DFT-r2SCAN gives a neutral Pd-on-Al antisite in TiPd9Al2 [P4/mmm] (48-atom cell, from the pure elements) an energy of formation of 2.6 eV.

DFT-r2SCAN predicts that the Al_i⁰ defect in Ag2Al3La [P6/mmm] (simulation box of 36 atoms) has a density of states N(E) averaged over approximately E_F ± 0.4 eV of 0.335 states/eV per atom.

DFT-PBEsol gives alpha-neodymium metaborate a formation energy per atom of -2.8 eV/atom.

rev-vdW-DF2 predicts that V3Cr3Pd2 [R32] has a magnetic moment of 0.0 μB/atom.

r2SCAN+SOC gives C7Hf4Nb2Ti [Imm2] a density of states N(E) averaged over approximately E_F ± 0.4 eV of 0.233 states/eV per atom.

SevenNet-l3i5 (machine-learned potential) predicts that a neutral O interstitial in PtPbAsO6 [P312] (27-atom cell, from the pure elements) has an energy of formation of 1.5 eV.

revTPSS gives the (100) surface plane of IO2PbSb [Cmcm] (t_film = 11.5 Å) a CBM depth below vacuum of 4.5 eV.

DFT-HSE06 gives Al3CuSi2Zr3 [P31m] (remark: doubtful: the average over energy may be far from the value at the Fermi level itself, and can even change the other way) a density of states N(E) averaged over approximately E_F ± 0.4 eV of 0.275 states/eV per atom.

DFT-HSE06 gives Co2CuSn4 [R-3m] a calculated E_gap of 0.0 eV.

DFT-HSE06 gives the (010) surface of YHOSe [P21/m] (9.9 Å film) an ionisation energy of 5.4 eV.

PBEsol+DMFT gives Ag5CuTi4 [Amm2] a largest long-lived d-shell local moment in the paramagnetic state of 0.649 μB, a largest instantaneous d-shell magnetic moment of 1.787 μB and a mass enhancement factor of 1.589.

DFT-PBEsol predicts that the V_Al⁰ defect in a sheet of copper aluminum telluride (36-atom supercell, referenced to the pure elements) (remark: doubtful) has an energy of formation of 1.8 eV.

DFT-r2SCAN gives Co8FeRuZr2 [P-4m2] a magnetic moment of 1.4 μB/atom.

optB86b-vdW predicts that the V_Se⁰ defect in a sheet of S4Se2Sn3 (simulation box of 36 atoms) (remark: doubtful) has a M_tot per cell of 0.496 μB and a largest atomic spin magnetic moment of 0.031 μB.

DFT (LDA) predicts that the (100) surface plane of CaPt2ScTi [I-4m2] (t_film = 6.6 Å) has a WF of 3.9 eV.

DFT-r2SCAN gives the V_Nb⁰ defect (site 1 of 5) in ordered Ta0.125Nb0.875As0.125P0.875 [P2] (simulation box of 32 atoms) an average outward breathing displacement of the defect's nearest neighbours of -0.001 Å and a largest displacement magnitude among host-lattice atoms of 0.064 Å.

TM predicts that the (001) surface plane of HfSbY [P4/nmm] (t_film = 8.1 Å) (remark: doubtful) has a density of states N(E) averaged over approximately E_F ± 0.2 eV of 0.833 states/eV per atom.

vdW-DF-cx gives the (100) surface plane of Au2PdSn6 [C2/m] (t_film = 20.2 Å) a WF of 4.2 eV.

MGGAC predicts that the (001) surface plane of BNbW [Cmcm] (t_film = 6.3 Å) has a WF of 3.8 eV.

DFT-r2SCAN predicts that the Cl_Se defect in ordered LaTe0.5Se0.25S0.25 [P2/m] (1 in every 4 substituted) has an a of 7.609 Å, a b lattice parameter of 4.376 Å, a length of lattice vector c of 7.712 Å, a doped-site bond distance d_avg, averaged over the 6 nearest neighbours of 3.017 Å and a change in cell volume per atom of -0.690 %.

MS-PBEl predicts that the Zr_Hf defect (site 2 of 4) in ordered Hf4.5Ti0.5In [P4/mmm] (1 in every 18 substituted) has a density of states N(E) averaged over approximately E_F ± 0.4 eV of 1.035 states/eV per atom.

r2SCAN+D3(BJ)-ATM predicts that the Li_Ti defect (12-fold site) in Se4Ti5 [I4/m] (dopant: Li, 6.67%) has a density of states N(E) averaged over approximately E_F ± 0.4 eV of 0.678 states/eV per atom.

DFT-r2SCAN predicts that the Ti_La defect in rhombohedral perovskite lanthanum aluminum oxide (1 in every 8 substituted) (remark: doubtful: the run may have ended in a false, metastable or unconverged electronic or spin state) has a substitution energy E_sub of 4.6 eV.

r2SCAN+SOC gives the V_Bi⁰ defect (site 1 of 2) in Bi3InTe6 [Cmc2_1] (40-atom supercell, referenced to the pure elements) (remark: doubtful: it includes the strain energy of another functional's geometry) an energy of formation of 0.8 eV.